NiAsS (Pca2_1) | PBEsol | bulk modulus B0 131 GPa
chalcopyrite CuGaSe2 (I-42d) | PET-MAD-S 1.6+D3(BJ) (machine-learned potential) | bulk modulus B0 67 GPa [measured: bulk modulus 71 GPa (chalcopyrite)]